First-principles data

compound; symmetry; case; method; remark; result; experimental value
LaPtSi3; I4mm; -; PET-OMAD-S (machine-learned potential); -; E_form -0.90 eV per atom; -
Ra2ZnF6; P-3m1; -; PET-MAD-S 1.6 (machine-learned potential); -; E_form -3.70 eV per atom; -
Ca4AsSeSCl; I-4m2; +0.5% strain applied along the [100] axis; DFT-PBEsol; -; lowest zone-center optical phonon frequency (negative if imaginary) 89.35 cm-1; -
GeSi5; Imm2; at 4 GPa; DFT-HSE06; -; theoretical smallest direct gap 1.611 eV; -
BiOF; R-3m; -; r²SCAN0; -; theoretical smallest direct gap 5.630 eV; BiOF (P4/nmm): band gap = 3.64 eV
Sb3AsS2Se4; Cm; -; BEEF-vdW; -; cell volume per atom 29.2 Å3/atom; -
La3Y2Ta2O12; Cm; -; WC; doubtful: it includes the strain energy of another functional's geometry; E_form -3.43 eV per atom; -
KMg2Cd2Sb3; R-3m; -; DFT-r2SCAN; -; cell volume per atom 30.7 Å3/atom; -